aminated m-HfO2(001) with 3.8 bridging NH2/nm² and 3.8 bridging OH/nm², surface Hf atom (bonded to 6 O, and to O of the adsorbate; 1.6 Å below the adsorbate-free surface's top heavy atom) beside reacted acetic acid (split into C2H3O2 (on Hf) and H (on N)), adsorbate coverage of 0.95 per nm² | PBEsol ΔSCF on r2SCAN+rVV10 geometries (remark: its lab check passed, but had no case like this; the surface is metastable, as it has a lower form; its calibration, in a metal, may not carry over; other products may be lower; less sure for a transition metal in a compound) | core-level Hf 4f7/2 binding energy (from the vacuum level of the adsorbate-free surface, calibrated to one measured line) 20.56 eV